Computed values

## hexagonal close-packed titanium, ε_biax = +1.6% in the (0001) plane, all other strains zero
DFT-PBEsol results
resistivity times mean free path, ρλ (in the basal plane): 12.05 10⁻¹⁶ Ω m²
resistivity times mean free path, ρλ (along c): 10.53 10⁻¹⁶ Ω m²
energy relative to the unstrained cell: 6.912 meV/atom
mean in-plane stress, positive in tension: 4.084 GPa

## bcc lithium, ε_biax = -2.25% in the (111) plane
DFT (LDA) results
resistivity times mean free path, ρλ (in the basal plane): 9.139 10⁻¹⁶ Ω m²
resistivity times mean free path, ρλ (along c): 9.307 10⁻¹⁶ Ω m²
energy relative to the unstrained cell: 1.990 meV/atom
mean in-plane stress, positive in tension: -0.857 GPa